Cr8Ni [I4/mmm] by r²SCAN+rVV10 -> density of states within about 0.2 eV of the Fermi level 1.090 states/eV per atom
K2BaPtO4 [I-4m2], -1% biaxial strain in the (001) plane by r2SCAN meta-GGA -> density of states within about 0.2 eV of the Fermi level 1.360 states/eV per atom, energy relative to the unstrained cell 2.106 meV/atom, mean in-plane stress, positive in tension -2.007 GPa
Mg4Rh2CoAu [R-3m] by DFT (PBEsol) -> density of states within about 0.2 eV of the Fermi level 0.627 states/eV per atom, spin polarisation near the Fermi level -63.08 %, largest spin moment on one atom 0.742 μB
Ti3VC3N [R3m] by r2SCAN meta-GGA -> density of states within about 0.2 eV of the Fermi level 0.323 states/eV per atom
NiPtAl2 [P4/mmm], sheared by +4.5% between the [100] and [001] axes by r2SCAN meta-GGA -> density of states within about 0.2 eV of the Fermi level 0.401 states/eV per atom, mean Fermi velocity 6.795 10⁵ m/s, energy relative to the unstrained cell 9.548 meV/atom, shear stress 5.205 GPa
NiAs-type niobium monosulfide, uniaxial [1-100] strain of +3%, laterally clamped by r2SCAN meta-GGA -> density of states within about 0.2 eV of the Fermi level 0.666 states/eV per atom, mean Fermi velocity 5.322 10⁵ m/s, energy relative to the unstrained cell 10.87 meV/atom, uniaxial stress, positive in tension 7.215 GPa
ordered Cr4In0.5Ga0.5 [P4/m], sheared by +3% between the [110] and [001] axes by DFT (PBEsol) -> density of states within about 0.2 eV of the Fermi level 0.265 states/eV per atom, largest spin moment on one atom 1.143 μB, energy relative to the unstrained cell 4.395 meV/atom, shear stress 3.726 GPa
A15 Mo3Ge, under an applied pressure of 6 GPa by DFT (PBEsol) (remark: doubtful) -> density of states within about 0.2 eV of the Fermi level 0.510 states/eV per atom